Calculated properties

## AlMe3 adsorbed on amorphous Al2O3 with 7.2 OH per nm², coverage 0.90 per nm², intact
RPBE-D3//r²SCAN+rVV10 results
remark: not checked against measurements; one small patch, and a learned potential made the glass; counts from the monomer, though the vapour can be largely dimers; the surface is metastable, as it has a lower form; at best metastable, as a reacted form is lower in r2SCAN+rVV10; a bond of the surface opens
adsorption energy (negative if bound): -1.59 eV

## aqueous-phase scission of the silicon–oxygen bond in Si(OH)F₂-OSiH₃ (a molecular model for SiO₂) by the H₂PO₄⁻ ion, 3 further explicit waters, etchant at 1 mol/L, associative path
ωB97M-V/C-PCM//B3LYP-D4 results
remark: this method missed its lab check
Gibbs energy barrier at 25 °C (largest rise from the reactants or any minimum reached first): 35.2 kJ/mol
log10 of the Eyring rate per bond in s⁻¹ (25 °C, 1 mol/L of etchant): 6.6

## L21 Cu₂HfAl, (110) top surface, current in that plane and perpendicular to [1-10], single crystal with fully diffuse surfaces
r²SCAN + a Boltzmann size-effect model results
remark: not checked against measurements; its bulk resistivity comes from a calculation that missed its lab check
square-wire resistivity at 295 K (5 nm wide): 27.7 μΩ cm
square-wire resistivity at 295 K (10 nm wide): 20.6 μΩ cm
square-wire resistivity at 295 K (20 nm wide): 16.8 μΩ cm

## tetragonal (P42/nmc) ZrO₂:Mg with Mg at a cation-site fraction of 6.25% and compensating V_O at an O-site fraction of 3.12%, clamped to the polar phase's (001) plane at -2% biaxial strain, in its own lowest orientation, one quasi-random Zr30Mg2O62 cell
HSE06 on r²SCAN+rVV10 geometries results
remark: not checked against measurements
calculated band gap (counting any defect levels): 5.56 eV

## alpha-quartz SiO2 (P3221), Mg on Si's site, charge -1, spin 1/2, about C1 symmetry, nucleus: Si with 4 O at 1.60 to 1.65 Å, 1.65 Å from the atom with the most spin
DD-PBE0 on HSE06 geometries results
remark: HSE06, which gave the structure, may spread the hole too far
net spin on the atom (in its Voronoi cell): -0.004 electrons

## bare Mo(110), reaction Mo(NtBu)2(NMe2)2 → Mo(NtBu)(NMe2)2* + NtBu* (Mo(NtBu)2(NMe2)2 = bis(tert-butylimido)bis(dimethylamido)molybdenum) at a full inhibitor layer of bis(dimethylamino)dimethylsilane (bound by SiMe2(NMe2)2 → SiC6H17N2* + ½ H2; 2.0 per nm²), less one molecule per cell,, 1.54 nm² cell, gas at 10 Pa
transition-state theory on r²SCAN+rVV10 results
remark: not checked against measurements; an unconfirmed saddle; the inhibitors move aside, over an unknown barrier; the product can fall back, so it assumes a further step that takes 1 s; with estimated vibrations
log10 of the net rate per site in s⁻¹, ignoring competing reactions (150 °C): 4.1
log10 of the net rate per site in s⁻¹, ignoring competing reactions (250 °C): 1.7
log10 of the net rate per site in s⁻¹, ignoring competing reactions (350 °C): -1.7

## non-crystalline In–Ga–Zn oxide with [In]:[Ga]:[Zn] = 1:2:1, O atom (bonded to 1 In, 1 Ga and 1 Zn; 3.47 Å from the defect) at an O vacancy holding one H (charge +1; as H on metal; the missing O was bonded to 2 In and 1 Ga; nearest metals In at 2.0 Å, In at 2.1 Å, Ga at 3.0 Å, In at 3.3 Å and Zn at 3.3 Å)
r²SCAN results
remark: not checked against measurements; a learned potential made the glass; without the cell's charged background, about 0.2 eV higher per unit of positive charge; with the core hole its sign may differ
initial-state O 1s binding-energy shift (relative to its element's mean in the defect-free film): -0.25 eV
initial-state O 1s binding-energy shift (relative to the same atom without the defect): 0.13 eV

## the reaction Ta(NH3)Cl3* → Ta(NH2)Cl3* + H* on N-terminated ε-TaN(10-11)
RPBE//rev-vdW-DF2 results
remark: this method puts whole depositions too far uphill
reaction energy (each species adsorbed separately): -1.15 eV